First-principles data

adsorbed Ni(PF₃) on Al-terminated NiAl(100) was studied in RPBE//rev-vdW-DF2 (remark: the same calculation in rev-vdW-DF2 missed its lab check), where its formation energy (against Ni(s), HF(g), PH3(g) and H2(g)) equals -2.71 eV.